First-principles data

Within LAK on r2SCAN geometries, the metal atom (of those within 4 Å) whose 1s level changes most at an O vacancy (charge +2) in non-crystalline In-Zn oxide of metal composition In:Zn = 1:1 (remark: such values missed their lab check; a learned potential made the glass; some sites include a lasting rearrangement of the glass) is found to have a size of the quadrupole coupling C_Q of ⁶⁷Zn (mean over 9 sites where that is Zn) of 37.2 MHz, a size of the quadrupole coupling C_Q of ⁶⁷Zn (lowest of 9 sites where that is Zn) of 10.3 MHz, a size of the quadrupole coupling C_Q of ⁶⁷Zn (highest of 9 sites where that is Zn) of 55.6 MHz, a scatter (1σ) of the size of the quadrupole coupling C_Q of ⁶⁷Zn (over 9 sites where that is Zn) of 17.8 MHz, a size of the quadrupole coupling C_Q of ⁶⁷Zn (mean over the 3 sites where it's bonded to 3 O) of 54.7 MHz and a size of the quadrupole coupling C_Q of ⁶⁷Zn (mean over the 6 sites where it's bonded to 4 O) of 28.5 MHz.

A metal with a share of the trapped electrons at interstitial H (charge -1; with two electrons trapped on metals) in amorphous InGaZnO_x (In/Ga/Zn molar ratio 5/1/6) was studied in LAK on r2SCAN geometries (remark: such values missed their lab check; a learned potential made the glass; most sites may ionize in a larger cell; some sites aren't minima in HSE06; most sites include a lasting rearrangement of the glass; most sites are probably less stable than at charge +1), where its size of the quadrupole coupling C_Q of ⁶⁷Zn (mean over 7 sites where that is Zn) equals 16.1 MHz, its size of the quadrupole coupling C_Q of ⁶⁷Zn (lowest of 7 sites where that is Zn) equals 10.1 MHz, its size of the quadrupole coupling C_Q of ⁶⁷Zn (highest of 7 sites where that is Zn) equals 23.7 MHz and its scatter (1σ) of the size of the quadrupole coupling C_Q of ⁶⁷Zn (over 7 sites where that is Zn) equals 4.9 MHz.